Simulation summary

With rev-vdW-DF2//r2SCAN+rVV10, we obtain for the removal of one surface atom as CuF2(g) on F/Cu(100) with 15.8 F atoms nm⁻² adsorbed on the originally clean surface (1.01 nm² supercell) (remark: not checked against measurements; a rebuilt layer, which a real surface needn't reach; an upper bound) a removal energy of the most easily removed site found, with surface species providing any ligands of 2.12 eV.

With HSE06 on r2SCAN geometries, we obtain for an O atom (bonded to 3 In; 2.94 Å from the defect) at interstitial H (charge -1; as H on metal; nearest metals In at 1.9 Å, In at 2.7 Å, In at 2.9 Å, In at 3.1 Å and In at 3.2 Å) in amorphous In2O3 (remark: such values missed their lab check; a learned potential made the glass; usually not the lowest form at this charge) a ¹⁷O quadrupole coupling constant (C_Q) of 4.96 MHz.

Calculations on a metal-ferroelectric-metal stack of (111)-oriented Pca2_1 Hf0.5Zr0.5O2 and Pt(111) electrodes at zero bias (6 cation planes thick, ordered alloy, fcc Pt strained to fit the film, abrupt single-domain model, polarization counted from cubic fluorite, with Ta in place of all the outermost cations and 1/2 O added for each outermost cation at its top interface) with PBEsol on r2SCAN+rVV10 geometries (remark: not checked against measurements; an electrode reconstructed; such voltages were far off in lab checks, mostly with the wrong sign) yield a (φ_n^top − φ_n^bottom)/e at zero displacement field of -0.32 V.

Calculations on the reaction HfCp(NH)* → Hf(Cp)* + NH* on Hf/N-terminated HfN(100) with harmonic transition-state theory on r2SCAN+rVV10//rev-vdW-DF2 (remark: the same calculation in rev-vdW-DF2 missed its lab check on barriers) yield a log10 of the forward rate constant in s⁻¹ at 200 °C of -12.7, a log10 of the forward rate constant in s⁻¹ at 300 °C of -8.2, a log10 of the forward rate constant in s⁻¹ at 400 °C of -5.1 and a log10 of the reverse rate constant in s⁻¹ at 300 °C, per site at unit coverages of 8.6.

With optB86b-vdW on r2SCAN geometries, we obtain for Al vacancy diffusion in AuAl2 (Fm-3m, no. 225) (matrix self-diffusion) (remark: not checked against measurements; activation energies built on it missed their lab check) an E_m (3D) of 0.89 eV.

Calculations on the removal of one surface atom as SiCl2(g) on adatom–rest-atom Si(111)(2×2) dosed from the pristine state to 5.9 adsorbed HCl per nm² (1.53 nm² supercell) with rev-vdW-DF2//r2SCAN+rVV10 (remark: not checked against measurements; a rebuilt layer, which a real surface needn't reach; an upper bound) yield a removal energy of the most easily removed site found, with surface species providing any ligands of 1.75 eV.

With r2SCAN ΔSCF on r2SCAN+rVV10 geometries, we obtain for a Cl atom (bonded to 3 Ta of the surface; one of 3 alike) of reacted MoCl5 (split into Cl2Mo (on Ta) and 3 × Cl (on Ta)) on bare θ-TaN(0001), ending in Ta (coverage = 1.12/nm2) (remark: its lab check passed, but had no case like this; the surface is metastable, as it has a lower form; other products may be lower) a binding energy of the Cl 2p3/2 photoemission line (zero at the Fermi level, calibrated using one measured line) of 200.10 eV.

Calculations on the reaction HCOOH* → HCO* + OH* on Mo(110) precovered with 2.7 CH2CHCH2 per nm² (1.12 nm² cell) with rev-vdW-DF2 yield a zero-point energy correction to the forward activation energy of -0.07 eV.

With DFT (r2SCAN), we obtain for cleavage fracture on (001) planes in TiSi (Pnma, no. 62) (FeB structure type (axes b < c < a), 1.28 Å gap between the cut planes, Ti termination on both surfaces) a decohesion energy without relaxation at a separation of 1.05 Å beyond the equilibrium interplanar spacing of 2.730 J/m2, a decohesion energy without relaxation at a separation of 1.4 Å beyond the equilibrium interplanar spacing of 3.351 J/m2, a decohesion energy without relaxation at a separation of 1.9 Å beyond the equilibrium interplanar spacing of 3.863 J/m2, a decohesion energy without relaxation at a separation of 2.6 Å beyond the equilibrium interplanar spacing of 4.193 J/m2, a decohesion energy without relaxation at a separation of 3.6 Å beyond the equilibrium interplanar spacing of 4.357 J/m2 and an unrelaxed cleavage energy at full separation of 4.402 J/m2.

Calculations on the reaction Al(CH3)3* → Al(CH3)2* + CH3* on Al-terminated Al3Ta(110) precovered with 8.6 CH3O per nm² (1.4 nm² cell) with rev-vdW-DF2 (remark: this method missed its lab check on clean surfaces' barriers; an adsorbed state may be short-lived; the layer has a lower arrangement that the search missed; the saddle has no imaginary mode on a rigid slab; the surface itself rearranges; the layer rearranges into a higher form than its reference, and a lower one may exist; getting through the layer probably has a higher barrier) yield a reaction barrier measured from the adsorbed reactant of 2.06 eV.

Calculations on a Cu dopant on a La site in A-La2O3 (spin state with total moment 1 μB for defect charge -1 and 0 μB for defect charge -2) with HISS (remark: it has rearranged away from the named sites) yield a total mass-weighted distortion ΔQ (-1/-2) of 7.52 amu^½ Å and a max. atomic displacement, -1/-2 of 1.12 Å.

With r2SCAN+rVV10 on rev-vdW-DF2 geometries, we obtain for an ordered monolayer of the alkyne C20H38 (R-C≡CH → RCC* + ½ H2, R = octadecyl) on bare Al(111) surface (2-molecule cell, 4.15 molecules/nm²) (remark: not checked against measurements; a thicker slab binds a little more weakly) a ΔE_rxn per molecule (vs uncoated surface + gas, negative if favourable) of -1.97 eV.

With CCSD(T)//ωB97X-D3(BJ), we obtain for the gas-phase conversion of NbF5 to Nb(CH3S)F4 via protonolysis by CH3SH with release of HF (remark: the same calculation in ωB97M-V missed its lab check on transition metals' reaction enthalpies) a 298 K reaction enthalpy of 47.6 kJ mol⁻¹.

With RPBE//r2SCAN+rVV10, we obtain for the reaction Ta(NMe2)5 → Ta(NMe2)4* + NMe2* (dissociative adsorption) on clean α-quartz SiO2(0001) terminated with Si–O–Si bridges (cell area 1.44 nm²) (remark: r2SCAN+rVV10 missed its lab check on barriers; may be largely strain) an activation energy from the adsorbed state of 4.86 eV, a ΔE‡ relative to separated reactants of 5.30 eV and an overall E_a (max. rise from any state to a later state) of 5.30 eV.

With r2SCAN+rVV10, we obtain for Ag on Pd's site in free-standing monolayer PdS2 (pentagonal) (remark: a lower bound, as the guest's own compounds aren't counted; not checked against measurements) a ΔE_f, neutral charge state, S-rich, Ag supplied by fcc Ag of 0.72 eV and a ΔE_f, neutral charge state, Pd-rich, Ag supplied by fcc Ag of 1.37 eV.

Calculations on a pair made of a F dopant on an O site and an Y dopant on a Hf site in ordered Hf0.5Zr0.5O2 (Pc, no. 7) (polar orthorhombic phase, Hf and Zr in alternate (001) planes, charge +1, spin 1/2, on the O site with 2 Hf and 1 Zr at a mean 2.11 Å, about C1 symmetry, nucleus: Zr with 7 O at 2.09 to 2.26 Å, 2.12 Å from the atom with the most spin) with PBEsol on HSE06 geometries (remark: a lower, rearranged state exists; the sign means little, as η is near 1) yield a ⁹¹Zr nuclear quadrupole coupling constant (NQCC) of -16.5 MHz.

With DD-RSH-CAM, we obtain for a Pb dopant on a Zn site in ordered Mg0.125Zn0.875Se (F-43m, no. 216) (ordered alloy, Wyckoff position 4b, coordinated by 4 Se at an average distance of 2.47 Å) a full width at half maximum of the emission band at 300 K for electron capture at charge +1 of 0.31 eV.

Calculations on (Ba, Nb) co-doped monoclinic ZrO2 (P21/c) with 6.25% Ba and 12.5% Nb on the cation sites (zero stress, one Zr26Nb4Ba2O64 special quasirandom structure (SQS)) with HSE06 on r2SCAN+rVV10 geometries (remark: not checked against measurements) yield a theoretical bandgap (counting any defect levels) of 4.20 eV.

Calculations on Cd on Si's site in zinc-blende SiGe (F-43m) (an ordered alloy, charge 0, spin 1, about C3v symmetry, nucleus: Si with 4 Ge at 2.36 to 2.41 Å, 2.36 Å from the atom with the most spin, mean of 3 alike) with r2SCAN on HSE06 geometries (remark: the ground state is unsure; probably depends on the cell's size) yield an atomic spin population (Voronoi partitioning) of 0.010 electrons.

Calculations on a Zn atom (bonded to 5 O; 3.94 Å from the defect) at an O vacancy holding one H (charge +1; as H on metal; the missing O was bonded to 1 In, 2 Ga and 1 Zn; nearest metals Ga at 2.0 Å, Zn at 2.1 Å, In at 2.3 Å, Ga at 2.4 Å and Ga at 3.4 Å) in amorphous In-Ga-Zn oxide (In:Ga:Zn = 2:3:1) with DFT (r2SCAN) (remark: not checked against measurements; a learned potential made the glass; includes a lasting rearrangement of the glass; without the cell's charged background, about 0.2 eV higher per unit of positive charge; with the core hole its sign may differ) yield an initial-state Zn 1s core-level binding energy shift relative to the Zn average in the defect-free film of -0.41 eV and an initial-state ΔBE(Zn 1s) vs. the same atom without the defect of 0.12 eV.

Calculations on heavily C-doped GaAlAs2 (P-4m2) with 3.12% substitution on the As sublattice (6.8×10²⁰ cm⁻³) (ordered-alloy model without spin-orbit coupling, periodic arrangement of neutral dopant atoms, undoped bulk r2SCAN cell dimensions) with DFT (r2SCAN) (remark: not checked against measurements) yield a ratio of doped to pristine band group velocity at the Fermi level, with supercell folding corrected for of 0.97, a spectral weight of the unfolded band at the Fermi surface of 96 %, a C character of the band at the Fermi surface of 1.6 % and a contribution of the replaced host atom to the band at the Fermi surface before doping of 2.4 %.

With hybrid DFT (HSE06), we obtain for an Os dopant on a Hf site in monoclinic HfO2 (charge 0, spin 1, about C1 symmetry, nucleus: O with 1 Os at 2.09 Å and 3 Hf at 2.16 to 2.29 Å, 2.09 Å from the atom with the most spin) a ¹⁷O isotropic hyperfine coupling constant of -6.17 MHz, an anisotropic part b of the ¹⁷O hyperfine interaction (A∥ = a_iso + 2b) of 2.78 MHz, a ¹⁷O quadrupole coupling constant of -2.84 MHz, a η of 0.41, an atomic spin population (Voronoi partitioning) of 0.061 electrons and a s-orbital spin population in the atom's PAW sphere of 0.001 electrons.

Calculations on the gas-phase conversion of TaI5 to Ta(OOH)I4 via protonolysis by H2O2 with release of HI with r2SCAN-D4//ωB97X-D3(BJ) (remark: the same calculation in ωB97M-V missed its lab check on transition metals' reaction enthalpies) yield a 298 K reaction enthalpy of -46.8 kJ mol⁻¹.

Calculations on a pair made of substitutional S and substitutional Si in diamond-cubic Ge (Fd-3m, no. 227) (at the measured lattice, charge +1, spin 1/2, about Cs symmetry, nucleus: Si with 1 S at 2.26 Å and 3 Ge at 2.39 to 2.43 Å, part of the defect, 4.2 Å from the atom with the most spin) with r2SCAN on HSE06 geometries yield an atomic spin population (Voronoi partitioning) of 0.015 electrons.